Simulation summary

Q: What does DD-PBE0 on HSE06 geometries give for a Mg_Al-Zr_Al pair in α-alumina (R-3c, No. 167) (spin-1/2 center with charge -1 and roughly C1 symmetry)?
A: The sum of Al atomic spin populations is 0.03 electrons, the sum of Mg atomic spin populations is 0.00 electrons, the sum of O atomic spin populations is 0.26 electrons and the sum of Zr atomic spin populations is 0.71 electrons.

Q: What does r2SCAN on HSE06 geometries give for an O_N-Zr_Al pair in 2H-aluminum nitride (q = +1, S = 1/2, approximate Cs symmetry)?
A: The sum of Al atomic spin populations is 0.13 electrons, the sum of N atomic spin populations is 0.17 electrons, the sum of O atomic spin populations is 0.07 electrons and the sum of Zr atomic spin populations is 0.64 electrons.